{"compound": "Gd2Mo3O12", "space_group": "P-421m", "method": "r²SCAN, with HSE06's ε∞", "static dielectric constant": 8.4, "expt.": "Gd2Mo3O12 (Pba2): static permittivity = 9.5 (298 K, clamped (constant strain), at 1 kHz)"}
{"compound": "rhombohedral Mn2FeCr3O8", "space_group": "R-3m", "method": "r²SCAN+U, with HSE06's ε∞", "static dielectric constant": 10.8}
{"compound": "monoclinic LiTa3O8", "space_group": "P21/c", "method": "HSE", "static dielectric constant": 27.9}
{"compound": "Ba3Lu2O5Te", "space_group": "P4/mmm", "method": "r²SCAN", "static dielectric constant": 48.1}
{"compound": "crednerite CuMnO2", "method": "r²SCAN, with HSE06's ε∞", "static dielectric constant": 9.9}
{"compound": "rhombohedral Li7TaO6", "space_group": "R3", "method": "HSE", "static dielectric constant": 12.7}
{"compound": "tetragonal BaCu2O2", "space_group": "I41/amd", "method": "PBE0", "static dielectric constant": 14.2}
{"compound": "orthorhombic Ba3Al2P4", "space_group": "Pnma", "method": "HSEsol", "static dielectric constant": 17.6}
{"compound": "SrLaFeSnO6", "space_group": "Pc", "method": "r²SCAN+U, with HSE06's ε∞", "static dielectric constant": 23.1}
{"compound": "orthorhombic Ba2Lu2O5", "space_group": "Ima2", "method": "r²SCAN", "static dielectric constant": 15.7}
{"compound": "rhombohedral LuCu3S3", "space_group": "R-3", "method": "r²SCAN", "static dielectric constant": 15.2}
{"compound": "pyrochlore samarium zirconate", "method": "r²SCANh", "static dielectric constant": 33.4, "expt.": "static permittivity = 20.5 (ceramic)"}
{"compound": "SrCa3La2Bi2O12", "space_group": "P1", "method": "r²SCANh", "static dielectric constant": 20.2}
{"compound": "rhombohedral ZnAl10O16", "space_group": "R3m", "method": "r²SCAN", "static dielectric constant": 8.5}
{"compound": "LuGaO3", "space_group": "P63cm", "method": "r²SCAN", "static dielectric constant": 12.3}
{"compound": "Sn3WO6", "space_group": "R3", "method": "r²SCAN", "static dielectric constant": 19.0}